1. wurtzite GaN, Al_{Ga}-Nᵢ pair, charge -1, C1 symmetry, atom: the defect's N, with 1 N, 2 Ga and 1 Al as neighbours: DFT-r2SCAN Einstein frequency along the stiffest axis (all other atoms fixed) 938 cm⁻¹, single-atom vibrational frequency along the axis of intermediate stiffness with all other atoms frozen 629 cm⁻¹, lowest principal Einstein frequency of the atom with the rest of the lattice held fixed 403 cm⁻¹
2. a-SiO₂ (4.1 OH/nm²), Cl atom (in a molecule with no bond to the surface; bonded to Si; accepting an H bond from O; one of 3 alike) of intact adsorbed Si(nPr)Cl3, adsorbate coverage of 0.69 per nm²: r2SCAN ΔSCF on r2SCAN+rVV10 geometries (remark: its lab check passed, but had no case like this; one small patch, and a learned potential made the glass; the surface is metastable, as it has a lower form) Cl 2p3/2 BE (vs. E_vac of the adsorbate-free surface, one-point calibration to experiment) 205.91 eV
3. MFM capacitor at V = 0 (film: Pca21 ZrO₂ (111), both electrodes: WN (0001) with W termination), tFE = 6 cation layers, WN (NiAs type) strained to the FE, abrupt interfaces, single domain, P referenced to Fm-3m fluorite: r2SCAN+rVV10 (remark: not checked against measurements) minimum principal strain of the electrode matched to the film (tensile positive) -4.1 %, higher principal epitaxial strain of the electrode on the film (tensile positive) -1.6 %
4. PH₃ on Si(100)-(2×1) with each dimer atom capped by a single H, non-dissociative adsorption, θ = 0.85 nm⁻²: HSE06-D3//r2SCAN+rVV10 (remark: not checked against measurements) Ead (negative values indicate attraction to the surface) -0.32 eV
5. surface reaction CH₂C_ads → CHC_ads + H_ads on single-crystal Ru(0001): harmonic transition-state theory on rev-vdW-DF2 (remark: this method missed its lab check on barriers) log10 of the forward rate constant in s⁻¹ at 200 °C 6.2, log10 of the forward rate constant in s⁻¹ at 300 °C 7.5, log10 of the forward rate constant in s⁻¹ at 400 °C 8.4, lg(k_rev/s⁻¹) at 300 °C, site-normalised, unit coverages 5.4
6. surface reaction MoO₂Cl_ads → MoOCl_ads + O_ads on single-crystal Mo(111): RPBE//rev-vdW-DF2 (remark: this method puts whole depositions too far uphill) reaction energy relative to isolated adsorbed species, without coadsorbate interactions 0.42 eV
7. anatase TiO₂, Ge_{Ti} defect, lowest-energy configuration for each charge state: DFT-HSE06 (remark: not checked against measurements) (0/+1) level relative to the valence band maximum 0.61 eV, pressure coefficient of ε(+1/0) − EV -12 meV/GPa, pressure coefficient of the depth of the (+1/0) charge transition level below the conduction band edge 11 meV/GPa
8. reaction of Ga(CH₃)₃ with Si₂H₆ to form Ga(SiH₃)(CH₃)₂ and SiH₃CH₃ in the gas phase: transition-state theory with Eckart tunneling on ωB97M-V//ωB97X-D3(BJ) (remark: not checked against measurements) log10 per-collision reaction probability (HPL, 100 °C) -25.3, log10 per-collision reaction probability (HPL, 200 °C) -21.1, log10 per-collision reaction probability (HPL, 300 °C) -18.4, log10 per-collision reaction probability (HPL, 400 °C) -16.4